Calculated properties

K3Bi2InS6 [R-3m] by r2SCAN+rVV10 -> calculated smallest direct band-gap energy Eg,dir 2.26 eV
Mg2Be8Se9S [P-4m2] by r2SCAN+rVV10 -> calculated smallest direct band-gap energy Eg,dir 3.00 eV